HSE12s gives GaTaZr (space group P4/nmm) a calculated band gap of 0.00 eV. evGW@r²SCAN predicts that Al2GaAs2Sb (space group I-4m2) (+2.25% strain along the [100] axis, no transverse cell relaxation) has a calculated band gap of 1.78 eV. DFT-PBEsol gives BiRh2Mn2Sb (space group P-4m2) a calculated band gap of 0.00 eV. optB86b-vdW gives 2H-BaNiO3 (space group P63/mmc) (-1.5% biaxial strain in the (10-10) plane) a calculated band gap of 1.06 eV. DFT-PBEsol predicts that MnInP (space group P4/nmm) (at the lattice parameters of MgMnP) has a calculated band gap of 0.00 eV. DFT-HSE06 predicts that ZnGaInO4 (space group R3m) (+1.5% strain along the [1-100] axis, no transverse cell relaxation) has a calculated band gap of 2.92 eV. As measured, unstrained ZnGaInO4 (R-3m) has a band gap of 3.5 eV (single crystal). DFT (LDA) predicts that Ga4PAs2Sb (space group P-42m) has a calculated band gap of 0.17 eV. DFT-HSE06 predicts that Lu3AsS2 (space group P-3m1) has a calculated band gap of 0.00 eV.